AlN, C_i, net spin 1 μB at charge +1 and 2 μB at charge 0; HSE06 (remark: the spin is unsure); mass-weighted atomic displacement between the relaxed +1 and 0 charge states: 1.53 amu^½ Å; maximum atomic displacement between charge states +1 and 0: 0.26 Å
gas-phase ion-pair formation e⁻ + EtCpH → EtCp⁺ + H⁻ + e⁻, parent molecule: 1-ethylcyclopentadiene; PBE0-D3(BJ)//ωB97X-D3(BJ) (remark: not checked against measurements; a ground state's spin is unsure); 0 K thermochemical limit for the reaction: 10.50 eV
gaseous IrCp(CO)(SMe2)⁺, doublet, cation of: carbonyl(cyclopentadienyl)(dimethyl sulfide)iridium; ωB97X-D3(BJ); center-to-ligand d_min(Ir–C): 1.898 Å; maximum Ir–C distance (central atom to ligand): 2.247 Å; R_Ir–S: 2.316 Å; ∠(C–Ir–Cp_cent): 131 degrees; bond angle ∠(C–Ir–S): 95 degrees; θ(Cp-Ir-S): 134 degrees
Pd [Fm-3m], intrinsic stacking fault on (111), under 2% compressive biaxial strain in the plane; r²SCAN (remark: rough); excess volume per unit fault area, ΔV/A: 0.04 Å
an isolated pair of neutral Be and Mo atoms, lowest electronic state found, spin-unrestricted; scalar-relativistic ωB97M-V (remark: unlike r2SCAN's); 2M_S at R = 1.6 Å: 2
zircon (ZrSiO4), V_O-H_i pair, in its lowest form at each charge; DD-r²SCAN (remark: not checked against measurements); minimum eigenvalue of the elastic dipole tensor P(q = -1), electron chemical potential at the VBM (positive for a defect that expands the host): -8.5 eV; elastic dipole tensor, middle principal component, q = -1, EF at VBM, positive if the defect expands the lattice: -0.5 eV; largest principal value of the elastic dipole tensor in charge state -1 with the Fermi level at the VBM (positive for lattice expansion): 6.0 eV
distorted cubic TaN(100) without adsorbates, C atom (bonded to 3 H and Si) of intact adsorbed SiMe2(NMe2)2, coverage 0.65 per nm²; r²SCAN ΔSCF on r²SCAN+rVV10 geometries (remark: its lab check passed, but had no case like this; the thin slab distorts; the surface is metastable, as it has a lower form; partly dissociated, with a bond stretched by over 18%; the slab is probably too thin, so it may be 0.4 eV off; the hole is probably overscreened in this small cell); C 1s BE (vs. EF, one-point calibration to experiment): 285.41 eV
rutile TiO2 with 1 Zr for Ti in 8 formula units, (001) film at +2% biaxial strain, space group C2; HSE06 on r²SCAN+rVV10 geometries (remark: not checked against measurements); calculated VBM–CBM gap: 3.62 eV